| formula | functional | work of separation W$_{sep}$ [J m⁻²] | d$_{min}$ (film–substrate) [Å] | contact potential difference [eV] |
|---|---|---|---|---|
| FeAl$_{3}$Si$_{2}$(110) [Pbcn]/ruthenium aluminide (110) [Pm-3m], lattice match 2 | r2SCAN+rVV10 | 3.67 | 2.34 | -0.444 |